## Mg2HfTiRh4 (P4/mmm)
r2SCAN results
width of the energy range where the principal components of Re ε differ in sign: 0.00 eV
⟨ε2^inter⟩ (800–2500 nm): 53

## CuAu5Al4 (Immm)
r2SCAN results
width of the energy range where the principal components of Re ε differ in sign: 0.00 eV
⟨ε2^inter⟩ (800–2500 nm): 34